Simulation summary

interphase-boundary diffusion of Re along coincidence-matched Mo(110)/β-Si3N4(0001), lattices matched 15:2 by surface cells, in-plane rotation 19.5°, Si3N4 lattice strained to fit by 3.6% and 1.5% | RPBE (remark: the same calculation in r2SCAN missed its lab check; an idealized interface) | energy of the segregated solute minus that at its most stable site in bulk Mo: -0.43 eV
H diffusion along the Mo(110)/N-terminated TiN(111) coincidence interface, lattices matched 14:13 by surface cells, in-plane rotation 0.8°, TiN lattice strained to fit by 0.2% and -2.7% | r²SCAN (remark: this method missed its lab check; an idealized interface) | energy of the segregated solute minus that at its most stable site in bulk Mo: -0.75 eV